Simulation summary

trigonal BaMg2N2 (P-3m1) / r2SCAN / computed least direct gap: 1.64 eV
ZrNBr (R-3m) / r²SCAN+D4 / density: 5.41 g/cm³ / energy above competing phases: -181 meV/atom